Calculated properties

Crystal; Symmetry; Functional; Remark; Highest-frequency Γ mode without LO–TO splitting [cm^-1]
Pt4Ni3Ga; I4/mmm; MACE-MPA-0 (machine-learned potential); without LO-TO splitting; 222
AlGa4Sb3As2; R3m; PET-OMat-S (machine-learned potential); without LO-TO splitting; 348